Calculated properties

We ran r²SCAN on an O atom (bonded to 1 In, 1 Ga and 2 Zn; 3.34 Å from the defect) at an O vacancy holding one H (charge -1; as H on metal; the missing O was bonded to 1 Ga and 2 Zn; nearest metals Ga at 1.8 Å, Zn at 2.3 Å, Zn at 2.7 Å, In at 3.1 Å and Ga at 3.8 Å) in a-InGaZnO₄ (low density, 4.75 g/cc) (remark: not checked against measurements; a learned potential made the glass; metals trap two of the electrons, and in HSE06 such forms are almost never as stable as charge +1; without the cell's charged background, about 0.2 eV higher per unit of positive charge; with the core hole its sign may differ) and found that its initial-state O 1s binding-energy shift (relative to its element's mean in the defect-free film) is 0.21 eV and its initial-state O 1s binding-energy shift (relative to the same atom without the defect) is 0.00 eV.